Calculated properties

According to HSE06 on r²SCAN geometries, an O atom (of a hydroxyl; neighbours Ga at 1.84 Å (which has 4 O), Ga at 1.92 Å (5 O); H at 0.993 Å; 0.99 Å from the defect) at interstitial H (charge +1; as a hydroxyl; nearest metals Ga at 2.3 Å, Ga at 2.4 Å, Ga at 2.6 Å, Ga at 3.3 Å and Ga at 3.3 Å) in amorphous Ga-Zn oxide (Ga:Zn = 2:1) (remark: such values missed their lab check; a learned potential made the glass) has a quadrupole coupling C_Q of ¹⁷O of 7.90 MHz and a field-gradient asymmetry η of 0.40.
At the PBEsol ΔSCF on r²SCAN+rVV10 geometries level, a C atom (bonded to 3 F and C; one of 2 alike) of intact adsorbed hexafluoroacetylacetone (enol) on clean (111)-oriented Cu₂O surface (coverage 0.81 per nm²) (remark: its lab check passed, but had no case like this; another termination may be more stable; the surface is metastable, as it has a lower form; includes a rearrangement of the slab; at best metastable, as a reacted form is lower; less sure, as electrons probably drifted into a level that the hole pulls down) shows a core-level C 1s binding energy (from the vacuum level of the adsorbate-free surface, calibrated to one measured line) of 296.65 eV.
At the r²SCAN+rVV10 level, the reaction Hf-O + NH3 → Hf-NH2 + H-O of one molecule with one Hf-O bond in amorphous Hf₂Si₂O₅N₂ network (at one 2.33 Å bond picked as typical, with the attacked Hf bonded to 5 O and 2 N, and the leaving O to 1 Si and 2 Hf at angles of 87° and 108° to the bond, with the molecule beside it, before it reacts) (remark: a learned potential made the glass; other bonds change too) shows a distance from the attacked Hf to the leaving O of 2.27 Å, a distance from the attacked Hf to the molecule's N of 3.41 Å, a distance from the molecule's N to the transferred H of 1.02 Å and a distance from the leaving O to the transferred H of 2.90 Å.
According to rev-vdW-DF2, the band of the symmetric C-H stretch of CH3 bonded to C (6 modes per cell) at the reacting site after the step Si-H* + Mo(NtBu)2(NMe2)2 → Si-Mo(NtBu)2(NMe2)* + HNMe2 on Si(100)-(2×1), with one H on each dimer atom (1.2 nm² cell) (remark: the product may have lower forms) has a mean length of the stretching bonds of 1.102 Å.
At the r²SCAN ΔSCF on r²SCAN+rVV10 geometries level, a C atom (in C16H40N4Ta, which has no bond to the surface; bonded to 2 H, N and C; one of 6 alike) of reacted Ta(NtBu)(NEt2)3 (turned into C16H40N4Ta (with H from the slab, with no bond to the surface)) on β-Si₃N₄ (0001) with surface densities of 6.0 nm⁻² for OH and 6.0 nm⁻² for NH (coverage 0.67 per nm²) (remark: its lab check passed, but had no case like this; the surface is metastable, as it has a lower form; other products may be lower) shows a core-level C 1s binding energy (from the vacuum level of the adsorbate-free surface, calibrated to one measured line) of 291.64 eV.
According to PBEsol, the band of the C-H stretch of CH bonded to two C and O (one mode per cell) at the reacting site before the step O-AlMe(OiPr)* + H2O → O-Al(OH)(OiPr)* + CH4 (earlier: AlMe2(OiPr) monomer binds at O-H and loses Me as CH4) on amorphous InGaZnO₄ surface carrying 6.9 × 10¹⁴ OH/cm² (1.2 nm² cell) (remark: not checked against measurements; one small patch, and a learned potential made the glass) has an infrared intensity (per cell, field normal to the surface) of 8.1 km/mol.
According to LAK on r²SCAN geometries, an O atom (bonded to 1 In and 3 Zn; 3.30 Å from the defect) at interstitial H (charge -1; as H on metal; nearest metals In at 1.8 Å, Zn at 2.7 Å, In at 2.8 Å, Zn at 2.9 Å and Zn at 2.9 Å) in In-Zn-O in the amorphous phase (In:Zn at. ratio 1:5) (remark: such values missed their lab check; a learned potential made the glass; usually not the lowest form at this charge; includes a lasting rearrangement of the glass) has a quadrupole coupling C_Q of ¹⁷O of -1.56 MHz.
According to HSE06, V_O defect in the interface region of GeO₂ on Ge(001) (0.9 Å into the amorphous GeO2 from interface 2, at a site bonded to 2 Ge) (remark: one site in one model; one charge is only metastable; this method missed its lab check) has a transition level above valence band of Ge (+2/+1) of -0.11 eV, a transition level below conduction band of Ge (+2/+1) of 0.78 eV, a transition level above valence band of amorphous GeO2 (+2/+1) of 3.08 eV, a transition level below conduction band of amorphous GeO2 (+2/+1) of 2.10 eV, a transition level above valence band of Ge (+2/0) of -0.91 eV and a transition level below conduction band of Ge (+2/0) of 1.58 eV.
According to transition-state theory with Eckart tunneling on PW6B95-D3(BJ)//ωB97X-D3(BJ), the gas-phase abstraction Nb((CH3)3CN)(N(CH3)2)3 + OH → Nb(CH3C(CH2)(CH3)N)(N(CH3)2)3 + H2O (remark: not checked against measurements; overstated, as the saddle lies below the reactants; the pair may be trapped as a complex) has a log10 of the rate constant in cm³ molecule⁻¹ s⁻¹ (100 °C, high-pressure limit) of -11.3, a log10 of the rate constant in cm³ molecule⁻¹ s⁻¹ (200 °C, high-pressure limit) of -11.7, a log10 of the rate constant in cm³ molecule⁻¹ s⁻¹ (300 °C, high-pressure limit) of -11.9 and a log10 of the rate constant in cm³ molecule⁻¹ s⁻¹ (400 °C, high-pressure limit) of -12.0.
According to r²SCAN+rVV10, polar orthorhombic (Pca21) HfO2 with uncompensated vacancies on 3.12% of the O sites ((111) film at +2% biaxial strain, Hf32O62 cell, uniform polarization reversal through the tetragonal structure) (remark: this method missed its lab check; the tetragonal structure is distorted; real films switch at far lower fields) has an intrinsic coercive field from the path's steepest slope (forward) of 14.9 MV/cm and an intrinsic coercive field from the path's steepest slope (backward) of 16.0 MV/cm.
According to PBEsol at r²SCAN's lattice, Mg on Hf's site next to N on O's site in HfO2 in Pca21 (charge +2, at a 3-fold site of O, C1 symmetry) has a mean distance from N to 2 O neighbours (for the defect's N) of 1.358 Å.
According to CCSD(T)//ωB97X-D3(BJ), gas-phase abstraction from SiH₂I₂ by SiCl₃ to form SiH₂I and SiCl₃I (remark: the same calculation in ωB97M-V missed its lab check on activation energies; its basis overbinds saddles with such heavy atoms, so the barrier is probably too low) has an activation enthalpy at 298 K (from separated reactants, doublet path) of 11.7 kJ/mol.
At the rev-vdW-DF2 level, a bilayer of H-MoSeTe (Se-Mo-Te from the bottom) on H-MoSeTe (Te-Mo-Se from the bottom) midway between AbA BcB and AbA CaC stacking (sites lettered from the bottom, anions in capitals) (remark: not checked against measurements; sensitive to the choice of valence shells) shows an energy relative to AbA BcB stacking of 20.79 meV per unit cell and an interlayer spacing between the facing atomic planes of 3.188 Å.
According to r²SCAN, potassium diffusion by exchange with a vacancy in Ir in No. 225 (on Ir's site, paired with a vacancy of Ir) has a Bader charge of K (in the lowest state) of 0.58 e, a magnetic moment of K (in the lowest state) of 0 μB, a relaxation volume (in the lowest state) of 2.7 Å³ and a shortest K-Ir distance (in the lowest state) of 2.64 Å.
At the r²SCAN+rVV10 level, the removal of one surface atom as AlBr(g) on Br/Al(100) with 6.3 Br atoms nm⁻² adsorbed on the originally clean surface (1.27 nm² cell) (remark: not checked against measurements; a rebuilt layer, which a real surface needn't reach; an upper bound) shows a removal energy (at the easiest site found, with any ligands taken from the surface) of 2.56 eV.
At the HSE06 level, an O vacancy near the interface of amorphous La2O3 on amorphous HfO2 (4.1 Å into the amorphous HfO2 from interface 2, at a site bonded to 3 Hf) (remark: one site in one model; this method missed its lab check) shows an effective correlation energy U (charge 0) of 1.10 eV and an effective correlation energy U (charge -1) of -0.09 eV.
According to r²SCAN+rVV10 + harmonic transition-state theory on rescaled r²SCAN geometries and vibrations, oxygen interstitial migration in NTa in No. 189 (on the way O takes a site of N and pushes that atom out, in the fastest direction, within the (001) plane, under 1 bar each of H2O and H2, as if the solution stayed dilute and no compound formed) (remark: not checked against measurements; a lower path may have been missed; beyond the dilute limit, so only a formal value) has a log10 of the permeability in atoms/(m s) (100 °C) of -44.6, a log10 of the permeability in atoms/(m s) (400 °C) of -15.3 and a log10 of the permeability in atoms/(m s) (800 °C) of -1.6.
At the RPBE-D3//r²SCAN+rVV10 level, Si(OEt)4 adsorbed on fluorinated anatase TiO2(101), with 5.2 terminal F and 5.2 bridging F per nm² (coverage 0.86 per nm², intact) (remark: not checked against measurements; the gap nearly closes, so it's sensitive to the cell and method) shows an adsorption energy (negative if bound) of -0.62 eV.
At the r²SCAN+rVV10 level, monolayer boron phosphide on a polar monolayer of α-In2Se3-type Ga2S3 (2×2 on √3×√3 cells, rotated by 30°, the polar layer strained to fit, the polar layer's dipole towards boron phosphide, which lies on its fourfold side) (remark: not checked against measurements) shows an interlayer binding energy of 13.33 meV/Å², an interlayer spacing between the facing atomic planes of 3.660 Å, an electrostatic potential step (vacuum above minus below) of 1.545 V and an electron transfer from the polar layer to boron phosphide of -3.01 ×10¹² cm⁻².
According to r²SCAN ΔSCF, amorphous In-Ga-Zn oxide (In:Ga:Zn = 5:1:6) (defect-free) (remark: such values missed their lab check; a learned potential made the glass) has a change in the mean binding-energy difference O 1s less In 3d (relative to crystalline In2O3, highest of 7 quenched samples) of 0.01 eV, a scatter (1σ) of the change in the mean binding-energy difference O 1s less In 3d (over 7 quenched samples) of 0.03 eV, a change in the mean binding-energy difference O 1s less Zn 2p (relative to crystalline ZnO, mean over 7 quenched samples) of -0.47 eV, a change in the mean binding-energy difference O 1s less Zn 2p (relative to crystalline ZnO, lowest of 7 quenched samples) of -0.60 eV, a change in the mean binding-energy difference O 1s less Zn 2p (relative to crystalline ZnO, highest of 7 quenched samples) of -0.36 eV and a scatter (1σ) of the change in the mean binding-energy difference O 1s less Zn 2p (over 7 quenched samples) of 0.08 eV.
According to PBE0-D3(BJ)//ωB97X-D3(BJ), the reactant complex (RC) for ReF₆ + (CH₃)₂NNH₂ → Re(CH₃N(CH₃)NH)F₅ + HF (protolysis, gas phase) (doublet) (remark: not checked against measurements; strong spin-orbit coupling is left out) has an enthalpy at 298 K relative to the separated reactants of -66.7 kJ/mol.
According to RPBE//rev-vdW-DF2, Si₂H₆* → SiH₃SiH₂* + H* on the Si-terminated CoSi₂(111) surface with 1.8 PF₃/nm² preadsorbed (1.12 nm² cell) (remark: the barrier may be far too high, as the top wasn't joined to the reactant; no saddle, as the path falls straight to the products; the reactant is unbound in this method, so this means little) has an energy of the proposed path's top above the adsorbed reactant of 0.51 eV.
According to PBEsol ΔSCF on r²SCAN+rVV10 geometries, a surface N atom (bonded to H and Al, and to Si of the adsorbate; accepting 2 H bonds from N, donating an H bond to N; level with the adsorbate-free surface's top heavy atom) beside the adsorbed product of the step N-H* + SiH(NMe2)3 → N-SiH(NMe2)2* + HNMe2 on (101̄0)-oriented AlN whose outermost Al atoms each carry one NH₂ and whose outermost N atoms each carry one H (coverage 1.08 per nm²) (remark: its lab check passed, but had no case like this; the product may have lower forms) has a core-level N 1s binding energy (from the vacuum level of the adsorbate-free surface, calibrated to one measured line) of 401.23 eV and a core-level N 1s binding-energy shift (relative to the substrate's own line) of 0.29 eV.
At the r²SCAN+rVV10//rev-vdW-DF2 level, AlH(CH3O) adsorbed on Al-terminated D023-ZrAl3(110) (remark: the same calculation in rev-vdW-DF2 missed its lab check) shows a formation energy (against Al(s), CH4(g), H2O(g) and H2(g)) of -0.80 eV.